DFT results

When an In atom (bonded to 6 O; 3.75 Å from the defect) at an O vacancy holding two H (charge 0; as two H on metals; the missing O was bonded to 2 In and 1 Ga; nearest metals Ga at 1.8 Å, In at 2.1 Å, Zn at 3.0 Å, In at 3.2 Å and Zn at 3.4 Å) in non-crystalline In–Ga–Zn oxide with [In]:[Ga]:[Zn] = 5:1:6 is calculated with DFT (r2SCAN) (remark: not checked against measurements; a learned potential made the glass; includes a lasting rearrangement of the glass; with the core hole its sign may differ), the initial-state contribution to the In 1s binding energy shift from the average over In atoms in the defect-free film is -0.21 eV and the In 1s binding energy shift in the initial-state approximation, relative to the same atom without the defect is -0.42 eV.
We ran DFT (r2SCAN) on an In atom (bonded to 5 O and 1 H; to 6 O without the defect; 2.07 Å from the defect) at an O vacancy holding one H (charge +1; as H on metal; the missing O was bonded to 1 In and 3 Zn; nearest metals Zn at 1.8 Å, Zn at 2.0 Å, In at 2.2 Å, Zn at 2.6 Å and Ga at 3.3 Å) in amorphous form of InGaZnO4 (remark: not checked against measurements; a learned potential made the glass; without the cell's charged background, about 0.2 eV higher per unit of positive charge; with the core hole its sign may differ) and found that its initial-state contribution to the In 1s binding energy shift from the average over In atoms in the defect-free film is 0.37 eV and its In 1s binding energy shift in the initial-state approximation, relative to the same atom without the defect is 0.48 eV.
We ran DFT (r2SCAN) on an In atom (neighbours O at 2.12, 2.13, 2.15, 2.22 and 2.46 Å; nearest metal Zn at 2.98 Å) in non-crystalline In–Ga–Zn oxide with [In]:[Ga]:[Zn] = 1:1:4 (quenched structure 1, no defects) (remark: not checked against measurements; a learned potential made the glass) and found that its initial-state contribution to the In 1s binding energy shift from the average over In atoms in the defect-free film is 0.41 eV.
When an In atom (bonded to 4 O; to 5 O without the defect; 3.65 Å from the defect) at an O vacancy holding one H (charge +1; as H on metal; the missing O was bonded to 3 In and 1 Ga; nearest metals Ga at 1.7 Å, In at 2.2 Å, In at 2.5 Å, Ga at 3.3 Å and In at 3.4 Å) in amorphous InGaO_x (In/Ga = 3/1) is calculated with DFT (r2SCAN) (remark: not checked against measurements; a learned potential made the glass; without the cell's charged background, about 0.2 eV higher per unit of positive charge; with the core hole its sign may differ), the initial-state contribution to the In 1s binding energy shift from the average over In atoms in the defect-free film is 0.45 eV and the In 1s binding energy shift in the initial-state approximation, relative to the same atom without the defect is -0.02 eV.
We ran DFT (r2SCAN) on an In atom (neighbours O at 2.10, 2.18, 2.20, 2.24 and 2.27 Å; H at 1.87 Å; nearest metal In at 2.98 Å; 1.87 Å from the defect) at an O vacancy holding two H (charge 0; as two H on metals; the missing O was bonded to 3 In; nearest metals In at 1.9 Å, In at 2.2 Å, In at 2.3 Å, Zn at 2.9 Å and Zn at 3.2 Å) in amorphous In-Ga-Zn oxide (In:Ga:Zn = 4:2:3) (remark: not checked against measurements; a learned potential made the glass; with the core hole its sign may differ) and found that its initial-state contribution to the In 1s binding energy shift from the average over In atoms in the defect-free film is -0.10 eV and its In 1s binding energy shift in the initial-state approximation, relative to the same atom without the defect is 0.33 eV.
When an In atom (bonded to 5 O and 1 H; to 6 O without the defect; 1.85 Å from the defect) at an O vacancy holding two H (charge 0; as two H on metals; the missing O was bonded to 1 In and 2 Ga; nearest metals Ga at 1.8 Å, In at 2.1 Å, Ga at 2.5 Å, Zn at 3.3 Å and Ga at 3.4 Å) in non-crystalline In–Ga–Zn oxide with [In]:[Ga]:[Zn] = 2:3:1 is calculated with DFT (r2SCAN) (remark: not checked against measurements; a learned potential made the glass; with the core hole its sign may differ), the initial-state contribution to the In 1s binding energy shift from the average over In atoms in the defect-free film is 0.30 eV and the In 1s binding energy shift in the initial-state approximation, relative to the same atom without the defect is 0.27 eV.
When an In atom (bonded to 5 O; to 4 O without the defect; 2.43 Å from the defect) at interstitial H (charge -1; as a hydroxyl; nearest metals In at 2.4 Å, In at 2.6 Å, In at 2.6 Å, In at 2.9 Å and In at 3.0 Å) in amorphous InZnO_x (In/Zn = 5/1) is calculated with DFT (r2SCAN) (remark: not checked against measurements; a learned potential made the glass; it may ionize in a larger cell; metals trap two of the electrons, and in HSE06 such forms are almost never as stable as charge +1; includes a lasting rearrangement of the glass; without the cell's charged background, about 0.2 eV higher per unit of positive charge; with the core hole its sign may differ), the initial-state contribution to the In 1s binding energy shift from the average over In atoms in the defect-free film is 0.20 eV and the In 1s binding energy shift in the initial-state approximation, relative to the same atom without the defect is 0.38 eV.
When an In atom (bonded to 5 O; 2.60 Å from the defect) at interstitial H (charge -1; as a hydroxyl; nearest metals Zn at 2.4 Å, Zn at 2.5 Å, In at 2.6 Å, Zn at 2.7 Å and In at 2.9 Å) in amorphous InZnO_x (In/Zn = 1/5) is calculated with DFT (r2SCAN) (remark: not checked against measurements; a learned potential made the glass; it may ionize in a larger cell; metals trap two of the electrons, and in HSE06 such forms are almost never as stable as charge +1; without the cell's charged background, about 0.2 eV higher per unit of positive charge; with the core hole its sign may differ), the initial-state contribution to the In 1s binding energy shift from the average over In atoms in the defect-free film is -0.04 eV and the In 1s binding energy shift in the initial-state approximation, relative to the same atom without the defect is -0.18 eV.
When an In atom (bonded to 5 O; 2.80 Å from the defect) at interstitial H (charge -1; as a hydroxyl; nearest metals Zn at 2.4 Å, Ga at 2.5 Å, In at 2.6 Å, In at 2.7 Å and In at 2.8 Å) in non-crystalline In–Ga–Zn oxide with [In]:[Ga]:[Zn] = 5:1:3 is calculated with DFT (r2SCAN) (remark: not checked against measurements; a learned potential made the glass; metals trap two of the electrons, and in HSE06 such forms are almost never as stable as charge +1; without the cell's charged background, about 0.2 eV higher per unit of positive charge; with the core hole its sign may differ), the initial-state contribution to the In 1s binding energy shift from the average over In atoms in the defect-free film is -0.11 eV and the In 1s binding energy shift in the initial-state approximation, relative to the same atom without the defect is -0.08 eV.
When an In atom (bonded to 4 O; to 6 O without the defect; 2.64 Å from the defect) at an O vacancy holding two H (charge 0; as two H on metals; the missing O was bonded to 4 In; nearest metals In at 2.3 Å, In at 2.6 Å, In at 2.6 Å, In at 2.8 Å and Zn at 3.0 Å) in amorphous InZnO_x (In/Zn = 1/2) is calculated with DFT (r2SCAN) (remark: not checked against measurements; a learned potential made the glass; with the core hole its sign may differ), the initial-state contribution to the In 1s binding energy shift from the average over In atoms in the defect-free film is 0.29 eV and the In 1s binding energy shift in the initial-state approximation, relative to the same atom without the defect is 0.26 eV.
We ran DFT (r2SCAN) on an In atom (bonded to 5 O; 3.79 Å from the defect) at an O vacancy holding one H (charge -1; as H on metal; the missing O was bonded to 4 In; nearest metals In at 1.7 Å, In at 1.9 Å, In at 2.2 Å, In at 3.1 Å and In at 3.7 Å) in amorphous In-Ga-Zn oxide (In:Ga:Zn = 10:1:1) (remark: not checked against measurements; a learned potential made the glass; it may ionize in a larger cell; metals trap two of the electrons, and in HSE06 such forms are almost never as stable as charge +1; without the cell's charged background, about 0.2 eV higher per unit of positive charge; with the core hole its sign may differ) and found that its initial-state contribution to the In 1s binding energy shift from the average over In atoms in the defect-free film is 0.39 eV and its In 1s binding energy shift in the initial-state approximation, relative to the same atom without the defect is -0.19 eV.
When an In atom (bonded to 6 O; 2.68 Å from the defect) at interstitial H (charge -1; as H on metal; nearest metals Ga at 1.8 Å, In at 2.0 Å, In at 2.7 Å, In at 3.1 Å and In at 3.4 Å) in amorphous InGaO_x (In/Ga = 1/1) is calculated with DFT (r2SCAN) (remark: not checked against measurements; a learned potential made the glass; usually not the lowest form at this charge; includes a lasting rearrangement of the glass; without the cell's charged background, about 0.2 eV higher per unit of positive charge; with the core hole its sign may differ), the initial-state contribution to the In 1s binding energy shift from the average over In atoms in the defect-free film is 0.04 eV and the In 1s binding energy shift in the initial-state approximation, relative to the same atom without the defect is 0.22 eV.
When an In atom (neighbours O at 2.14, 2.15, 2.17, 2.20 and 2.20 Å; nearest metal In at 3.12 Å; 2.14 Å from the defect) at an O vacancy (charge +2; the missing O was bonded to 3 In; nearest metals In at 2.1 Å, In at 2.5 Å, In at 3.3 Å, In at 3.4 Å and In at 3.5 Å) in amorphous In2O3 is calculated with DFT (r2SCAN) (remark: not checked against measurements; a learned potential made the glass; includes a lasting rearrangement of the glass; without the cell's charged background, about 0.2 eV higher per unit of positive charge; with the core hole its sign may differ), the initial-state contribution to the In 1s binding energy shift from the average over In atoms in the defect-free film is 0.85 eV and the In 1s binding energy shift in the initial-state approximation, relative to the same atom without the defect is 0.85 eV.
We ran DFT (r2SCAN) on an In atom (bonded to 6 O; 3.60 Å from the defect) at interstitial H (charge -1; as H on metal; nearest metals Ga at 1.6 Å, Zn at 2.4 Å, In at 2.7 Å, In at 3.3 Å and In at 3.3 Å) in non-crystalline In–Ga–Zn oxide with [In]:[Ga]:[Zn] = 2:1:1 (remark: not checked against measurements; a learned potential made the glass; usually not the lowest form at this charge; without the cell's charged background, about 0.2 eV higher per unit of positive charge; with the core hole its sign may differ) and found that its initial-state contribution to the In 1s binding energy shift from the average over In atoms in the defect-free film is -0.26 eV and its In 1s binding energy shift in the initial-state approximation, relative to the same atom without the defect is -0.38 eV.
We ran DFT (r2SCAN) on an In atom (bonded to 5 O; to 6 O without the defect; 2.60 Å from the defect) at an O vacancy holding one H (charge +1; as H on metal; the missing O was bonded to 4 In; nearest metals In at 2.0 Å, In at 2.3 Å, In at 2.6 Å, In at 2.6 Å and In at 3.5 Å) in non-crystalline In–Ga–Zn oxide with [In]:[Ga]:[Zn] = 4:1:1 (remark: not checked against measurements; a learned potential made the glass; without the cell's charged background, about 0.2 eV higher per unit of positive charge; with the core hole its sign may differ) and found that its initial-state contribution to the In 1s binding energy shift from the average over In atoms in the defect-free film is 0.20 eV and its In 1s binding energy shift in the initial-state approximation, relative to the same atom without the defect is 0.25 eV.
When an In atom (bonded to 5 O; 3.74 Å from the defect) at an O vacancy holding two H (charge 0; as two H on metals; the missing O was bonded to 2 In and 2 Zn; nearest metals In at 2.1 Å, Zn at 2.2 Å, Zn at 2.3 Å, In at 2.3 Å and Zn at 3.3 Å) in amorphous InZnO_x (In/Zn = 2/1) is calculated with DFT (r2SCAN) (remark: not checked against measurements; a learned potential made the glass; with the core hole its sign may differ), the initial-state contribution to the In 1s binding energy shift from the average over In atoms in the defect-free film is -0.55 eV and the In 1s binding energy shift in the initial-state approximation, relative to the same atom without the defect is -0.04 eV.